Simulation summary

PBEsol run on Rh2O3 [Pbcn], (100) surface, 7.2 Å film finished: electron affinity = 4.40 eV
rVV10 run on HfZrSnSe6 [R3], sheet, 2 layers finished: electron affinity = 5.86 eV
AM05 run on Ca4GeS5, (100) film, about 9 Å thick (on the ordered crystal's own axes), with Zn for the outermost Ca finished: electron affinity = 2.90 eV
r2SCAN run on O₃PtSr [#148], (11-20)-oriented surface, film 11.1 angstroms in thickness finished: electron affinity = 3.80 eV
HISS run on antipolar orthorhombic zirconia, (010)-oriented surface, film 5.0 angstroms in thickness finished: electron affinity = 2.96 eV; vs measured: ZrO2 (phase not stated): electron affinity = 2.07 eV
r²SCAN+D3(BJ) run on S₁₀SnW₄ [#8], 2D form, 1-layer slab finished: electron affinity = 5.53 eV
r2SCAN run on RuTlTeO6 [P312], (11-20) surface, 10.5 Å film finished: electron affinity = 5.95 eV
HSE06 run on FH₂ORb [#62], (010)-oriented surface, film 8.3 angstroms in thickness finished: electron affinity = 0.87 eV